First-principles data

rhombohedral CdPt2Ba (R-3m, #166) / PET-OMat-S (machine-learned potential) / elastic constant C44: 10.89 GPa / Poisson's ratio (Hill average): 0.307 / longitudinal speed of sound in a polycrystal: 2.918 km/s / transverse speed of sound in a polycrystal: 1.541 km/s / elastic Debye temperature: 171.4 K
rhombohedral Ga3In2P2As3 (R3m, #160) / PET-OMAD-S (machine-learned potential) / elastic constant C44: 28.23 GPa / Poisson's ratio (Hill average): 0.282 / Vickers hardness (empirical estimate): 4.919 GPa / longitudinal speed of sound in a polycrystal: 4.607 km/s / transverse speed of sound in a polycrystal: 2.537 km/s / elastic Debye temperature: 292.6 K
tetragonal Pd3Pt2 (I4/mmm, #139) / SevenNet-l3i5 (machine-learned potential) / elastic constant C44: 78.55 GPa / Poisson's ratio (Hill average): 0.365 / longitudinal speed of sound in a polycrystal: 4.205 km/s / transverse speed of sound in a polycrystal: 1.938 km/s / elastic Debye temperature: 260.7 K
tetragonal CdNa2OTe (P4/mmm, #123) / SevenNet-0 (machine-learned potential) / elastic constant C44: 29.53 GPa / Poisson's ratio (Hill average): 0.312 / longitudinal speed of sound in a polycrystal: 3.934 km/s / transverse speed of sound in a polycrystal: 2.058 km/s / elastic Debye temperature: 252.1 K
Ta3Mo2 (R-3m) / PET-OMat-S (machine-learned potential) / elastic constant C44: 84.80 GPa / Poisson's ratio (Hill average): 0.356 / longitudinal speed of sound in a polycrystal: 4.668 km/s / transverse speed of sound in a polycrystal: 2.206 km/s / elastic Debye temperature: 286.7 K
rhombohedral Cu3Au2 (R-3m, #166) / EAM (force field) / elastic constant C44: 26.20 GPa / Poisson's ratio (Hill average): 0.374 / longitudinal speed of sound in a polycrystal: 3.701 km/s / transverse speed of sound in a polycrystal: 1.659 km/s / elastic Debye temperature: 226.8 K
cubic Zn3BeS4 (P-43m, #215) / DFT-PBEsol / elastic constant C44: 54.31 GPa / Poisson's ratio (Hill average): 0.291 / longitudinal speed of sound in a polycrystal: 5.953 km/s / transverse speed of sound in a polycrystal: 3.233 km/s / elastic Debye temperature: 410.7 K
SnGe4Si (P3m1) / GFN1-xTB (tight binding) / elastic constant C44: 27.70 GPa / Poisson's ratio (Hill average): 0.306 / Vickers hardness (empirical estimate): 4.527 GPa / longitudinal speed of sound in a polycrystal: 4.715 km/s / transverse speed of sound in a polycrystal: 2.493 km/s / elastic Debye temperature: 283.4 K
K2HgSe2 (I4/mmm) / PET-OMat-S (machine-learned potential) / elastic constant C44: 1.51 GPa / Poisson's ratio (Hill average): 0.342 / longitudinal speed of sound in a polycrystal: 2.317 km/s / transverse speed of sound in a polycrystal: 1.135 km/s / elastic Debye temperature: 111.3 K
trigonal Cu8Ni3Co (P-3m1, #164) / PET-OMat-S (machine-learned potential) / elastic constant C44: 53.51 GPa / highest zone-centre vibration of the computed cell: 268.5 cm⁻¹ / energy of mixing from NiCu2 and CoCu2 in the P-3m1 structure: 11.59 meV/atom / Poisson's ratio (Hill average): 0.321 / longitudinal speed of sound in a polycrystal: 5.242 km/s / transverse speed of sound in a polycrystal: 2.694 km/s
rhombohedral B2Al5As4Sb3 (R3m, #160) / DFT-PBEsol / elastic constant C44: 34.71 GPa / Poisson's ratio (Hill average): 0.279 / Vickers hardness (empirical estimate): 5.428 GPa / longitudinal speed of sound in a polycrystal: 5.206 km/s / transverse speed of sound in a polycrystal: 2.881 km/s / elastic Debye temperature: 338.5 K
InB3P4 (P-4m2) / MACE-MPA-0 (machine-learned potential) / elastic constant C44: 33.40 GPa / Poisson's ratio (Hill average): 0.329 / Vickers hardness (empirical estimate): 6.268 GPa / longitudinal speed of sound in a polycrystal: 6.456 km/s / transverse speed of sound in a polycrystal: 3.258 km/s / elastic Debye temperature: 447.1 K
In3Ga2N5 (I-4m2) / DFT-PBEsol / elastic constant C44: 96.53 GPa / Poisson's ratio (Hill average): 0.306 / Vickers hardness (empirical estimate): 10.29 GPa / longitudinal speed of sound in a polycrystal: 6.035 km/s / transverse speed of sound in a polycrystal: 3.188 km/s / elastic Debye temperature: 443.2 K
rhombohedral WZn2CaO6 (R3, #146) / MACE-MPA-0+D3(BJ) (machine-learned potential) / elastic constant C44: 52.66 GPa / Poisson's ratio (Hill average): 0.313 / longitudinal speed of sound in a polycrystal: 5.881 km/s / transverse speed of sound in a polycrystal: 3.069 km/s / elastic Debye temperature: 444.1 K
CsZn4P2As (P4/mmm) / DFT-PBEsol / elastic constant C44: 21.87 GPa / Poisson's ratio (Hill average): 0.243 / longitudinal speed of sound in a polycrystal: 3.850 km/s / transverse speed of sound in a polycrystal: 2.243 km/s / elastic Debye temperature: 267.1 K
cubic AlCuPtTi (F-43m, #216) / DFT-r2SCAN / elastic constant C44: 97.60 GPa / Poisson's ratio (Hill average): 0.378
trigonal Ti4Ta2C3N3 (P3m1, #156) / MACE-MPA-0 (machine-learned potential) / elastic constant C44: 122.3 GPa / Poisson's ratio (Hill average): 0.248 / longitudinal speed of sound in a polycrystal: 7.446 km/s / transverse speed of sound in a polycrystal: 4.312 km/s / elastic Debye temperature: 656.7 K
In2Ga3N5 (I-4m2) / GFN1-xTB (tight binding) / elastic constant C44: 52.91 GPa / Poisson's ratio (Hill average): 0.298 / Vickers hardness (empirical estimate): 6.347 GPa / longitudinal speed of sound in a polycrystal: 4.995 km/s / transverse speed of sound in a polycrystal: 2.680 km/s / elastic Debye temperature: 365.9 K
hexagonal Sr3Ca3As4P2 (P-62m, #189) / DFT-r2SCAN / elastic constant C44: 28.81 GPa / Poisson's ratio (Hill average): 0.247 / longitudinal speed of sound in a polycrystal: 4.858 km/s / transverse speed of sound in a polycrystal: 2.816 km/s / elastic Debye temperature: 306.9 K
tetragonal lutetium orthotantalate (I-4m2, #119) / DFT (LDA) (remark: doubtful: the cell is unstable against strain in DFT) / elastic constant C44: 17.28 GPa / Poisson's ratio (Hill average): 0.395 / longitudinal speed of sound in a polycrystal: 5.382 km/s / transverse speed of sound in a polycrystal: 2.244 km/s / elastic Debye temperature: 314.4 K
tetragonal PbNi2Pt (I-4m2, #119) / MACE-MPA-0 (machine-learned potential) / elastic constant C44: 25.13 GPa / Poisson's ratio (Hill average): 0.407 / longitudinal speed of sound in a polycrystal: 3.561 km/s / transverse speed of sound in a polycrystal: 1.408 km/s / elastic Debye temperature: 191.9 K
Li2MgHgAs2 (P-4m2) / SOGGA / elastic constant C44: 33.47 GPa / Poisson's ratio (Hill average): 0.245 / longitudinal speed of sound in a polycrystal: 4.177 km/s / transverse speed of sound in a polycrystal: 2.426 km/s / elastic Debye temperature: 296.7 K
tetragonal AgNaC2 (P4/mmm, #123) / PET-MAD-S 1.6 (machine-learned potential) / elastic constant C44: 5.45 GPa / Poisson's ratio (Hill average): 0.282
BaMgSnSe4 (P4/nbm) / PET-OMAD-S+D3(BJ) (machine-learned potential) / elastic constant C44: 8.24 GPa / Poisson's ratio (Hill average): 0.282 / longitudinal speed of sound in a polycrystal: 2.990 km/s / transverse speed of sound in a polycrystal: 1.648 km/s / elastic Debye temperature: 179.0 K
trigonal InSc2Y3N6 (P3m1, #156) / PET-OMat-S (machine-learned potential) / elastic constant C44: 95.77 GPa / Poisson's ratio (Hill average): 0.232 / longitudinal speed of sound in a polycrystal: 7.276 km/s / transverse speed of sound in a polycrystal: 4.299 km/s / elastic Debye temperature: 597.6 K
trigonal Zn5BeS6 (P3m1, #156) / PET-MAD-S 1.6 (machine-learned potential) / elastic constant C44: 31.05 GPa / Poisson's ratio (Hill average): 0.298 / longitudinal speed of sound in a polycrystal: 5.696 km/s / transverse speed of sound in a polycrystal: 3.054 km/s / elastic Debye temperature: 382.1 K
ZrIrZnIn (F-43m) / DFT-PBEsol / elastic constant C44: 76.90 GPa / Poisson's ratio (Hill average): 0.411
tetragonal Zn4HfSc3 (P4/mmm, #123) / MACE-MPA-0 (machine-learned potential) / elastic constant C44: 70.51 GPa / Poisson's ratio (Hill average): 0.244 / longitudinal speed of sound in a polycrystal: 4.435 km/s / transverse speed of sound in a polycrystal: 2.582 km/s / elastic Debye temperature: 323.1 K
trigonal RuOsBaO6 (P312, #149) / MACE-MPA-0 (machine-learned potential) / elastic constant C44: 24.45 GPa / Poisson's ratio (Hill average): 0.354 / longitudinal speed of sound in a polycrystal: 4.538 km/s / transverse speed of sound in a polycrystal: 2.159 km/s / elastic Debye temperature: 288.6 K
NbTa2Mo5 (I4/mmm) / PET-OMAD-S (machine-learned potential) / elastic constant C44: 54.91 GPa / Poisson's ratio (Hill average): 0.357 / longitudinal speed of sound in a polycrystal: 5.150 km/s / transverse speed of sound in a polycrystal: 2.429 km/s / elastic Debye temperature: 322.6 K
hexagonal PbTi2 (P63/mmc, #194) / DFT-PBEsol / elastic constant C44: 44.12 GPa / Poisson's ratio (Hill average): 0.303 / longitudinal speed of sound in a polycrystal: 4.529 km/s / transverse speed of sound in a polycrystal: 2.408 km/s / elastic Debye temperature: 302.8 K
tetragonal Na2RbCsS2 (P4mm, #99) / PET-MAD-S 1.6 (machine-learned potential) / elastic constant C44: 10.63 GPa / Poisson's ratio (Hill average): 0.276 / longitudinal speed of sound in a polycrystal: 3.546 km/s / transverse speed of sound in a polycrystal: 1.974 km/s / elastic Debye temperature: 213.4 K